Computed values

When TiPtNi2Si8 (Cmmm) is calculated with GGA-PBEsol, the density of electronic states g(E) within roughly 0.4 eV on either side of the Fermi level is 0.417 states/eV per atom.